Computed values

According to DFT-PBE, SnSi2O6 [C2/c, no. 15] ((100) biaxial strain, ε = +1%) has a computed band-gap energy of 3.3 eV.
According to PBE0@PBE, In5Al3P7As [Cm, no. 8] ((001) biaxial strain, ε = +3%) has a computed band-gap energy of 2.4 eV.
According to DFT (LDA), IrNiSi [P63/mmc, no. 194] has a computed band-gap energy of 0.0 eV.
According to DFT-HSE06, HfTi3O8 [Immm, no. 71] has a computed band-gap energy of 3.5 eV.